[MACE-MPA-0 (machine-learned potential)] tetragonal ScPd₄ZnGa₂ in P4/mmm, no. 123 (remark: doubtful: it relaxed to a cell whose proportions differ from the given one's by over 8%): elastic modulus C44 = 53.01 GPa, νH = 0.403, polycrystalline longitudinal elastic wave velocity vl = 4.284 km/s, aggregate shear-wave velocity VS = 1.725 km/s, θD from the mean sound velocity = 233.2 K
[PET-OMat-S+D3(BJ) (machine-learned potential)] hexagonal BaCa₃O₄ in P6₃/mmc, no. 194: elastic modulus C44 = 34.30 GPa, highest zone-center phonon frequency of the computed cell = 583.4 cm⁻¹, νH = 0.287, polycrystalline longitudinal elastic wave velocity vl = 6.023 km/s, aggregate shear-wave velocity VS = 3.290 km/s, θD from the mean sound velocity = 434.4 K
[SevenNet-0 (machine-learned potential)] tetragonal Hf₂ZrCu in P4/mmm, no. 123: elastic modulus C44 = 21.01 GPa, νH = 0.422, polycrystalline longitudinal elastic wave velocity vl = 3.754 km/s, aggregate shear-wave velocity VS = 1.377 km/s, θD from the mean sound velocity = 171.7 K
[PET-OMAD-S (machine-learned potential)] Ca2PbSe3 in P-3m1: elastic modulus C44 = 41.30 GPa, νH = 0.240, polycrystalline longitudinal elastic wave velocity vl = 4.023 km/s, aggregate shear-wave velocity VS = 2.352 km/s, θD from the mean sound velocity = 260.5 K
[Stillinger-Weber (force field)] rhombohedral CdZn₄Se₂Te₃ in R3m, no. 160: elastic modulus C44 = 21.70 GPa, νH = 0.321, polycrystalline longitudinal elastic wave velocity vl = 4.072 km/s, aggregate shear-wave velocity VS = 2.089 km/s, θD from the mean sound velocity = 232.4 K
[PET-MAD-S 1.6 (machine-learned potential)] hexagonal MgAgZn in P-6m2, no. 187: elastic modulus C44 = 26.96 GPa, νH = 0.285, polycrystalline longitudinal elastic wave velocity vl = 4.371 km/s, aggregate shear-wave velocity VS = 2.396 km/s, θD from the mean sound velocity = 307.6 K
[PET-OMat-S (machine-learned potential)] hexagonal HfCuGa in P-6m2, no. 187: elastic modulus C44 = 86.47 GPa, highest zone-center phonon frequency of the computed cell = 248.7 cm⁻¹, νH = 0.253, polycrystalline longitudinal elastic wave velocity vl = 4.593 km/s, aggregate shear-wave velocity VS = 2.641 km/s, θD from the mean sound velocity = 344.0 K
[PET-MAD-S 1.6 (machine-learned potential)] tetragonal TaRu₅Si₄ in P4/mmm, no. 123: elastic modulus C44 = 90.10 GPa, νH = 0.298, polycrystalline longitudinal elastic wave velocity vl = 5.977 km/s, aggregate shear-wave velocity VS = 3.206 km/s, θD from the mean sound velocity = 453.3 K